Simulation summary

r2SCAN+rVV10 with HSE06 band edges run on Ti2GaN (0001) contact on HfO2 (010) [Pbca] (remark: this method failed a lab check: a barrier's change between two metals on one substrate) finished: electron Schottky barrier = 1.02 eV, hole Schottky barrier = 4.97 eV